Formula  Space group  Theory  Remark  Result
MnPtPdNi  Pmmm, #47  PW91  -  calculated band gap 0.00 eV
Ge2Ga2O5  P-3m1, #164  DFT (PBE)  doubtful: it includes the strain energy of another functional's geometry  energy of formation -1.15 eV/atom
B4NP3  Pmm2, #25  DFT (PBEsol)  -  hole mass (harmonic mean over directions) 0.288 m_e
rock-salt LuSe  -  DFT (PBEsol)  -  density of states within about 0.2 eV of the Fermi level 0.459 states/eV per atom; mean Fermi velocity 8.837 10⁵ m/s; shear modulus (Hill average) 30.21 GPa; Young's modulus (Hill average) 81.89 GPa; elastic constant C11 241.7 GPa; elastic constant C12 20.91 GPa